DFT results

orthorhombic Ba2 Si1 (001) surface (space group Pnma, #62), 19.9 Å film by HSE12s (remark: doubtful: the run may have ended in a false, metastable or unconverged electronic or spin state) → VBM depth below vacuum 2.07 eV
Cs1 S3 Sn1, (110)-oriented film, about 7 Å thick, with O for the outermost S by HISS → VBM depth below vacuum 5.78 eV
tetragonal Ba1 Ge4 Pd4 (001) surface (space group I4/m, #87), 4.8 Å film by HSE06 hybrid DFT → VBM depth below vacuum 4.88 eV
tetragonal Cd3 Se4 Sn1 (100) surface (space group I-42m, #121), 15.6 Å film by r²SCAN+D3(BJ) → VBM depth below vacuum 5.20 eV
Pt2SSe2Te (space group P21), sheet, 1 layer by rev-vdW-DF2 (remark: doubtful) → VBM depth below vacuum 5.63 eV
rhombohedral Au1 H2 Li1 (11-20) surface (space group R-3m, #166), 14.1 Å film by rev-vdW-DF2 → VBM depth below vacuum 5.04 eV
orthorhombic PdS2, 2D sheet, 2 layers by rev-vdW-DF2 → VBM depth below vacuum 5.37 eV
monoclinic Ag1 C1 N1 O1 (space group P21/m, #11), 2D sheet, 3 layers by HISS → VBM depth below vacuum 8.71 eV